Computed values

We ran r2SCAN on a (110) slab of Mn2CoPd [No. 123] (film thickness 4.1 Å) (remark: doubtful: it includes the strain energy of another functional's geometry) and found that its surface energy per unit area is 2.00 J m-2.